Computed values

- TlCdRhCl6 (space group P312): HISS+SOC calculated band gap 3.9 eV
- HfZn2Si (space group P4/mmm): r2SCAN+D3(BJ)-ATM calculated band gap 0.0 eV
- wurtzite AlN (space group P63mc), -1% [0001] uniaxial strain: PBEsol+D3(BJ) calculated band gap 4.2 eV [measured: unstrained AlN (wurtzite, P63mc): band gap = 6.2 eV (300 K, direct)]
- trigonal Ge6SSeTe4 (space group P3m1), (0001)-plane biaxial strain: -2%: LC-ωPBE calculated band gap 3.4 eV
- CaHfO3 (space group R-3): HSE06 hybrid DFT calculated band gap 6.7 eV
- monoclinic Ag2HgSnSTe3 (space group Cm): r2SCANh (remark: doubtful) calculated band gap 0.5 eV
- orthorhombic CuGeTe (space group Pmn21): DFT (PBEsol) calculated band gap 0.0 eV
- hexagonal Hf3NbN4 (space group P-6m2): HSE12s calculated band gap 0.0 eV
- monoclinic WTaGe2Si2 (space group Cm): HSE12s+SOC calculated band gap 0.0 eV
- NiAs-type BaO (space group P63/mmc), (11-20)-plane biaxial strain: -3%: sX-LDA calculated band gap 3.5 eV [measured: unstrained BaO (Fm-3m): band gap = 4.2 eV (single crystal)]
- orthorhombic YZn2Al (space group Amm2): HSE06 hybrid DFT calculated band gap 0.0 eV
- trigonal Cd2ZnSSe2 (space group P3m1): PBEsol+D3(BJ) calculated band gap 0.9 eV